First-principles data

With MGGAC, we obtain for Zn3Cd3SeTe5 [P3m1] (+2% uniaxial deformation along [0001]) a theoretical VBM–CBM gap of 1.37 eV. Calculations on In6N2P3As [P3m1] with r²SCAN+rVV10 yield a theoretical VBM–CBM gap of 0.00 eV.